Computed values

| Compound | System | Method | Remark | IP (surface with the higher vacuum level) [eV] | IE (lower-E_vac face) [eV] | EA (higher-vacuum-level surface) [eV] | Electron affinity χ at the face with the lower vacuum level [eV] | Calculated band gap E_g (counting any surface states) [eV] |
|---|---|---|---|---|---|---|---|---|
| freestanding (110)-oriented ZrO2 thin film 7 cation layers thick, cut from the ferroelectric orthorhombic Pca2_1 phase | polar axis along c, clean surfaces | HSE06 on r2SCAN+rVV10 geometries | not checked against measurements; the k-mesh can miss a band edge | 6.23 | 6.08 | 1.58 | 1.43 | 4.65 |